{"formula": "α-cristobalite SiO2(101) at a hydroxyl coverage of 4.9 nm⁻² (one OH per silanol Si)", "case": "reaction Si-O-H* + AlMe3 → Si-O-AlMe2* + CH4 (next cycle's ligand exchange; following O-H* + SiCl4 → O-SiCl3* + HCl and then O-SiCl3* + H2O → O-SiCl2(OH)* + HCl and then O-SiCl2(OH)* + H2O → O-SiCl(OH)2* + HCl and then O-SiCl(OH)2* + H2O → O-Si(OH)3* + HCl; the grafted Si is bonded to one O of the surface), simulation cell of area 1.63 nm²", "xc": "transition-state theory on r2SCAN+rVV10", "remark": "this method missed its lab check on barriers", "log10 of the rate constant of crossing the barrier in s⁻¹ (from the adsorbed state, 100 °C)": 7.0, "log10 of the rate constant of crossing the barrier in s⁻¹ (from the adsorbed state, 200 °C)": 8.4, "log10 of the rate constant of crossing the barrier in s⁻¹ (from the adsorbed state, 300 °C)": 9.2, "log10 of the rate constant of crossing the barrier in s⁻¹ (from the adsorbed state, 400 °C)": 9.8}
{"formula": "Ge(100)-(2×1), with one OH and one H on each dimer, and every OH on the same side of the row", "case": "etch step (*Ge)2(*GeH)Ge(OH) + HF(g) + H2O(g) → (*Ge)2GeF(OH) + *GeH2 + H2O(g) (HF breaking the Ge-Ge dimer bond, with H2O as the proton's relay), at the Ge that starts bonded to O at 1.80, Ge at 2.44, Ge at 2.45 and Ge at 2.51 Å, whose 2.51 Å bond breaks, 1.28 nm² cell", "xc": "transition-state theory on RPBE//r2SCAN+rVV10", "remark": "r2SCAN+rVV10 missed its lab check on barriers; a higher saddle may lie on the way", "log10 of the rate constant of crossing the barrier in s⁻¹ (from the adsorbed state, 25 °C)": -18.9, "log10 of the rate constant of crossing the barrier in s⁻¹ (from the adsorbed state, 250 °C)": -4.8, "log10 of the rate constant of crossing the barrier in s⁻¹ (from the adsorbed state, 600 °C)": 2.6}
{"formula": "NH2/H-terminated AlN(10-10) (one NH2 per surface Al, one H per surface N)", "case": "reaction N-H* + AlH3(NEtMe2) → N-AlH2(NEtMe2)* + H2 (first ligand exchange), simulation cell of area 0.93 nm²", "xc": "transition-state theory on r2SCAN+rVV10", "remark": "this method missed its lab check on barriers; a higher saddle may lie on the way", "log10 of the rate constant of crossing the barrier in s⁻¹ (from the adsorbed state, 100 °C)": 3.3, "log10 of the rate constant of crossing the barrier in s⁻¹ (from the adsorbed state, 200 °C)": 5.3, "log10 of the rate constant of crossing the barrier in s⁻¹ (from the adsorbed state, 300 °C)": 6.6, "log10 of the rate constant of crossing the barrier in s⁻¹ (from the adsorbed state, 400 °C)": 7.5}
{"formula": "hydroxylated monoclinic HfO2(-111), with 2.3 terminal OH and 2.3 bridging OH per nm²", "case": "reaction O-H* + SiH4 → O-SiH3* + H2 (first ligand exchange), simulation cell of area 1.31 nm²", "xc": "transition-state theory on HSE06-D3(BJ)//r2SCAN+rVV10", "remark": "r2SCAN+rVV10 missed its lab check on barriers; the saddle may be that of another motion; this method's largest rise lies between other states", "log10 of the rate constant of crossing the barrier in s⁻¹ (from the adsorbed state, 300 °C)": 8.8, "log10 of the rate constant of crossing the barrier in s⁻¹ (from the adsorbed state, 400 °C)": 9.5}
{"formula": "hydroxylated monoclinic ZrO2(001), with 7.5 bridging OH per nm²", "case": "reaction O-Zr(C5H5)(NMe2)2* + H2O → O-Zr(C5H5)(NMe2)(OH)* + HNMe2 (co-reactant's ligand exchange; following O-H* + ZrCp(NMe2)3 → O-Zr(C5H5)(NMe2)2* + HNMe2; the grafted Zr is bonded to two O and one OH of the surface), 1.07 nm² cell", "xc": "transition-state theory on r2SCAN+rVV10", "remark": "this method missed its lab check on barriers; a higher saddle may lie on the way; the barrier may be largely the molecule's release from another site", "log10 of the rate constant of crossing the barrier in s⁻¹ (from the adsorbed state, 400 °C)": 6.6}
{"formula": "(0001)-oriented α-Al2O3 with a hydroxylated surface, 15.3 bridge-bonded OH per nm²", "case": "reaction O-H* + Ga2Cl6 → O-Ga2Cl5* + HCl (first ligand exchange), surface supercell of 1.37 nm²", "xc": "transition-state theory on r2SCAN+rVV10", "remark": "this method missed its lab check on barriers; a barrierless path may exist; a higher saddle may lie on the way; the products lie above the transition state", "log10 of the rate constant of crossing the barrier in s⁻¹ (from the adsorbed state, 100 °C)": -1.0, "log10 of the rate constant of crossing the barrier in s⁻¹ (from the adsorbed state, 200 °C)": 2.0, "log10 of the rate constant of crossing the barrier in s⁻¹ (from the adsorbed state, 300 °C)": 4.0, "log10 of the rate constant of crossing the barrier in s⁻¹ (from the adsorbed state, 400 °C)": 5.4}
{"formula": "otherwise bare AlAs(110)", "case": "reaction Ga(CH3)2* → GaCH3* + CH3* (decomposition of an adsorbed fragment; the group's CH3 moves to a surface Al atom that is three or more bonds from its site, and its Ga atom bonds to a surface As atom that is two bonds from its site) at two bonded surface atoms (Al-CH3 and As-Ga(CH3)2), surface supercell of 1.36 nm²", "xc": "transition-state theory on r2SCAN+rVV10", "remark": "this method missed its lab check on barriers", "log10 of the rate constant of crossing the barrier in s⁻¹ (400 °C)": 7.0, "log10 of the rate constant of crossing the barrier in s⁻¹ (550 °C)": 8.0, "log10 of the rate constant of crossing the barrier in s⁻¹ (700 °C)": 8.7}
{"formula": "otherwise H-terminated Si(001)-(2×1)", "case": "reaction PCl3(g) → PCl2* + Cl* (dissociative adsorption) at neighbouring atoms of two dimers in one row (bare Si and bare Si), surface supercell of 2.36 nm²", "xc": "transition-state theory on rev-vdW-DF2//r2SCAN+rVV10", "remark": "r2SCAN+rVV10 missed its lab check on barriers", "log10 of the rate constant of crossing the barrier in s⁻¹ (from the adsorbed state, 400 °C)": 11.9, "log10 of the rate constant of crossing the barrier in s⁻¹ (from the adsorbed state, 600 °C)": 12.0, "log10 of the rate constant of crossing the barrier in s⁻¹ (from the adsorbed state, 800 °C)": 12.1, "log10 of the rate constant of crossing the barrier in s⁻¹ (from the adsorbed state, 1000 °C)": 12.2}
{"formula": "otherwise clean A-face InP(111) in the 2×2 reconstruction", "case": "reaction AsH2C(CH3)3(g) + CH3* → AsHC(CH3)3* + CH4(g) (exchange with a surface group; the molecule's H atom bonds to the surface group's C atom, and the rest of the molecule stays on the surface) at a surface In atom, with an H-terminated P neighbour, 1.80 nm² supercell", "xc": "transition-state theory on HSE06-D3(BJ)//r2SCAN+rVV10", "remark": "not checked against measurements", "log10 of the rate constant of crossing the barrier in s⁻¹ (from the adsorbed state, 400 °C)": 5.5, "log10 of the rate constant of crossing the barrier in s⁻¹ (from the adsorbed state, 550 °C)": 6.7, "log10 of the rate constant of crossing the barrier in s⁻¹ (from the adsorbed state, 700 °C)": 7.6}
{"formula": "bare c(4×4)β-reconstructed GaAs(001) surface", "case": "reaction Te(C2H5)2(g) → TeC2H5* + C2H5* (dissociative adsorption) at the two atoms of one dimer (bare As and bare As), dimer at the centre of its block, simulation cell of 1.28 nm²", "xc": "transition-state theory on rev-vdW-DF2//r2SCAN+rVV10", "remark": "r2SCAN+rVV10 missed its lab check on barriers", "log10 of the rate constant of crossing the barrier in s⁻¹ (from the adsorbed state, 400 °C)": 2.0, "log10 of the rate constant of crossing the barrier in s⁻¹ (from the adsorbed state, 550 °C)": 4.5, "log10 of the rate constant of crossing the barrier in s⁻¹ (from the adsorbed state, 700 °C)": 6.2}
{"formula": "β-Si3N4(0001) passivated by 6.0 NH2 and 6.0 NH per nm²", "case": "etch step (*N)2(*NH)SiF + HF(g) + NH3(g) → (*N)(*NH)SiF2 + *NH + NH3(g) (HF breaking the Si-N back bond (to *N), with NH3 as the proton's relay), cell area 1.50 nm²", "xc": "transition-state theory on ωB97M-V//r2SCAN+rVV10", "remark": "r2SCAN+rVV10 missed its lab check on barriers; a higher saddle may lie on the way; the saddle covers only a later part of the step", "log10 of the rate constant of crossing the barrier in s⁻¹ (from the adsorbed state, 25 °C)": -7.6, "log10 of the rate constant of crossing the barrier in s⁻¹ (from the adsorbed state, 250 °C)": 1.0, "log10 of the rate constant of crossing the barrier in s⁻¹ (from the adsorbed state, 600 °C)": 5.7}
{"formula": "amorphous InGaZnO4 with 6.9 OH per nm²", "case": "reaction O-H* + O-SiHCl2* → (O)2SiHCl* + HCl (later ligand exchange; following O-H* + SiHCl3 → O-SiHCl2* + HCl; the grafted Si is bonded to one O of the surface), 1.16 nm² cell", "xc": "transition-state theory on HSE06-D3(BJ)//r2SCAN+rVV10", "remark": "r2SCAN+rVV10 missed its lab check on barriers; may be largely strain; one patch of a glass that a learned potential made", "log10 of the rate constant of crossing the barrier in s⁻¹ (100 °C)": 3.2, "log10 of the rate constant of crossing the barrier in s⁻¹ (200 °C)": 5.0, "log10 of the rate constant of crossing the barrier in s⁻¹ (300 °C)": 6.1, "log10 of the rate constant of crossing the barrier in s⁻¹ (400 °C)": 7.0}
{"formula": "OH-terminated anatase TiO2(001) with 4.7 terminal OH groups per nm²", "case": "reaction O-H* + ZrCl4 → O-ZrCl3* + HCl (first ligand exchange), surface supercell of 1.28 nm²", "xc": "transition-state theory on ωB97M-V//r2SCAN+rVV10", "remark": "r2SCAN+rVV10 missed its lab check on barriers", "log10 of the rate constant of crossing the barrier in s⁻¹ (from the adsorbed state, 100 °C)": 0.4, "log10 of the rate constant of crossing the barrier in s⁻¹ (from the adsorbed state, 200 °C)": 3.0, "log10 of the rate constant of crossing the barrier in s⁻¹ (from the adsorbed state, 300 °C)": 4.7, "log10 of the rate constant of crossing the barrier in s⁻¹ (from the adsorbed state, 400 °C)": 5.9}
{"formula": "WO3(001) (monoclinic phase, bare surface)", "case": "etch step *OH + *OH → *O + H2O(g) (H2O forming from OH and a neighbouring OH; once the site has reacted with 2 HBr), cell area 1.08 nm²", "xc": "transition-state theory on RPBE//r2SCAN+rVV10", "remark": "not checked against measurements; the initial surface may have a lower form", "log10 of the rate constant of crossing the barrier in s⁻¹ (25 °C)": -1.9, "log10 of the rate constant of crossing the barrier in s⁻¹ (250 °C)": 4.6, "log10 of the rate constant of crossing the barrier in s⁻¹ (600 °C)": 8.1}
{"formula": "bare InAs(110)", "case": "reaction MeOH → OMe* + H* (dissociative adsorption), 1.57 nm² cell", "xc": "transition-state theory on HSE06-D3(BJ)//r2SCAN+rVV10", "remark": "r2SCAN+rVV10 missed its lab check on barriers", "log10 of the rate constant of crossing the barrier in s⁻¹ (from the adsorbed state, 400 °C)": 1.1}
{"formula": "Ru(10-10) whose terrace holds 1.1 Cl atoms per nm²", "case": "etch step *RuCl + *Cl → RuCl2(g) (the Ru is an adatom, and takes Cl from the terrace), cell area 0.92 nm²", "xc": "transition-state theory on rev-vdW-DF2//r2SCAN+rVV10", "remark": "not checked against measurements; its electronic state is in doubt; r2SCAN+rVV10's magnetism here may be an artefact; the products lie above the transition state; the saddle may be that of another motion", "log10 of the rate constant of crossing the barrier in s⁻¹ (25 °C)": 5.1, "log10 of the rate constant of crossing the barrier in s⁻¹ (250 °C)": 8.4, "log10 of the rate constant of crossing the barrier in s⁻¹ (600 °C)": 10.1}
{"formula": "fluorinated In2O3(111) surface of the bixbyite phase at a F coverage of 3.4 nm⁻²", "case": "ligand transfer F* + AlH(CH3)2 → H* + AlF(CH3)2, which hands H to a top In atom (originally bonded to 3 O and 3 F), cell area 1.78 nm²", "xc": "transition-state theory on r2SCAN+rVV10", "remark": "this method missed its lab check on barriers; a higher saddle may lie on the way; a lower path may exist; the barrier may be largely the molecule's release from another site; the products lie above the transition state; the reagent may bind far more strongly at the surface's O", "log10 of the rate constant of crossing the barrier in s⁻¹ (from the adsorbed state, 150 °C)": -1.3, "log10 of the rate constant of crossing the barrier in s⁻¹ (from the adsorbed state, 250 °C)": 1.6, "log10 of the rate constant of crossing the barrier in s⁻¹ (from the adsorbed state, 350 °C)": 3.5}
{"formula": "clean (100) surface of NiO", "case": "etch step PF3(g) → F (on 1 Ni) + PF2 (on 1 O), which forms POF2, where the POF2 is held as an anion (PF3 breaking its P-F bond), cell area 1.38 nm²", "xc": "transition-state theory on rev-vdW-DF2//r2SCAN+rVV10", "remark": "not checked against measurements; no Hubbard U; this method's largest rise lies between other states", "log10 of the rate constant of crossing the barrier in s⁻¹ (from an intermediate, 25 °C)": 1.3, "log10 of the rate constant of crossing the barrier in s⁻¹ (from an intermediate, 250 °C)": 6.6, "log10 of the rate constant of crossing the barrier in s⁻¹ (from an intermediate, 600 °C)": 9.4}
{"formula": "TiN(111) with a full monolayer of NH in the next-layer N positions", "case": "reaction N-H* + SiCl4 → N-SiCl3* + HCl (first ligand exchange), surface supercell of 0.93 nm²", "xc": "transition-state theory on r2SCAN+rVV10", "remark": "this method missed its lab check on barriers; a higher saddle may lie on the way", "log10 of the rate constant of crossing the barrier in s⁻¹ (from the adsorbed state, 300 °C)": 2.2, "log10 of the rate constant of crossing the barrier in s⁻¹ (from the adsorbed state, 400 °C)": 3.6}
{"formula": "bare Cu(111)", "case": "reaction BH3 → BH2* + H* (dissociative adsorption), 0.88 nm² cell", "xc": "transition-state theory on r2SCAN+rVV10", "remark": "this method missed its lab check on barriers", "log10 of the rate constant of crossing the barrier in s⁻¹ (from the adsorbed state, 100 °C)": 6.2, "log10 of the rate constant of crossing the barrier in s⁻¹ (from the adsorbed state, 200 °C)": 7.7, "log10 of the rate constant of crossing the barrier in s⁻¹ (from the adsorbed state, 300 °C)": 8.6, "log10 of the rate constant of crossing the barrier in s⁻¹ (from the adsorbed state, 400 °C)": 9.3}
{"formula": "hydroxylated β-Ga2O3(010) with a terminal-OH coverage of 5.8 per nm² and a bridging-OH coverage of 5.8 per nm²", "case": "reaction O-H* + Ga(iPr)3 → O-Ga(iPr)2* + C3H8 (first ligand exchange), surface supercell of 1.37 nm²", "xc": "transition-state theory on rev-vdW-DF2//r2SCAN+rVV10", "remark": "r2SCAN+rVV10 missed its lab check on barriers", "log10 of the rate constant of crossing the barrier in s⁻¹ (from the adsorbed state, 100 °C)": 3.3, "log10 of the rate constant of crossing the barrier in s⁻¹ (from the adsorbed state, 200 °C)": 5.4, "log10 of the rate constant of crossing the barrier in s⁻¹ (from the adsorbed state, 300 °C)": 6.7, "log10 of the rate constant of crossing the barrier in s⁻¹ (from the adsorbed state, 400 °C)": 7.7}
{"formula": "otherwise H-covered Si(001)-2×1", "case": "reaction CH3* + H* → CH4(g) (recombinative desorption) at facing atoms of two dimer rows (Si-CH3 and Ge-H), 2.36 nm² cell", "xc": "transition-state theory on r2SCAN+rVV10", "remark": "this method missed its lab check on barriers", "log10 of the rate constant of crossing the barrier in s⁻¹ (400 °C)": -6.9, "log10 of the rate constant of crossing the barrier in s⁻¹ (600 °C)": -2.4, "log10 of the rate constant of crossing the barrier in s⁻¹ (800 °C)": 0.5, "log10 of the rate constant of crossing the barrier in s⁻¹ (1000 °C)": 2.4}
{"formula": "3C-SiC(001)-2×1, otherwise covered with H", "case": "reaction NH2* → NH* + H* (decomposition of an adsorbed fragment; the group's H moves to a surface Si atom that is bonded to its site) at the two atoms of one dimer (Si-NH2 and bare Si), surface supercell of 1.52 nm²", "xc": "transition-state theory on rev-vdW-DF2//r2SCAN+rVV10", "remark": "r2SCAN+rVV10 missed its lab check on barriers; the reference surface relaxed to a lower form", "log10 of the rate constant of crossing the barrier in s⁻¹ (1100 °C)": 5.9, "log10 of the rate constant of crossing the barrier in s⁻¹ (1350 °C)": 7.1, "log10 of the rate constant of crossing the barrier in s⁻¹ (1600 °C)": 8.0}
{"formula": "hydroxylated h-La2O3(0001) with 10.0 OH/nm²", "case": "reaction O-H* + O-ZrCl3* → (O)2ZrCl2* + HCl (later ligand exchange; following O-H* + ZrCl4 → O-ZrCl3* + HCl; the grafted Zr is bonded to one O and two OH of the surface), surface supercell of 1.20 nm²", "xc": "transition-state theory on HSE06-D3(BJ)//r2SCAN+rVV10", "remark": "r2SCAN+rVV10 missed its lab check on barriers; a lower path may exist; may be largely strain; other bonds change too; the products lie above the transition state", "log10 of the rate constant of crossing the barrier in s⁻¹ (100 °C)": -10.3, "log10 of the rate constant of crossing the barrier in s⁻¹ (200 °C)": -5.2, "log10 of the rate constant of crossing the barrier in s⁻¹ (300 °C)": -1.9, "log10 of the rate constant of crossing the barrier in s⁻¹ (400 °C)": 0.4}
{"formula": "otherwise H-covered Si0.75Ge0.25(001)-2×1, strained to the lattice of Si (−1.0%)", "case": "reaction Cl* + H* → HCl(g) (recombinative desorption) at neighbouring atoms of two dimers in one row (Si-Cl and Ge-H), 2.36 nm² cell", "xc": "transition-state theory on RPBE//r2SCAN+rVV10", "remark": "r2SCAN+rVV10 missed its lab check on barriers; a lower path may exist; one random arrangement of the alloy; the saddle may be that of another motion", "log10 of the rate constant of crossing the barrier in s⁻¹ (400 °C)": -4.0, "log10 of the rate constant of crossing the barrier in s⁻¹ (600 °C)": 0.3, "log10 of the rate constant of crossing the barrier in s⁻¹ (800 °C)": 3.0, "log10 of the rate constant of crossing the barrier in s⁻¹ (1000 °C)": 4.8}
{"formula": "bare MgO(100)", "case": "ligand transfer O* + POCl3 → O-POCl2* + Cl*, which hands Cl to a top Mg atom (originally bonded to 5 O), 1.41 nm² cell", "xc": "transition-state theory on HSE06-D3(BJ)//r2SCAN+rVV10", "remark": "not checked against measurements; a lower path may exist", "log10 of the rate constant of crossing the barrier in s⁻¹ (from the start of the path, 150 °C)": 8.7, "log10 of the rate constant of crossing the barrier in s⁻¹ (from the start of the path, 250 °C)": 9.4, "log10 of the rate constant of crossing the barrier in s⁻¹ (from the start of the path, 350 °C)": 9.8}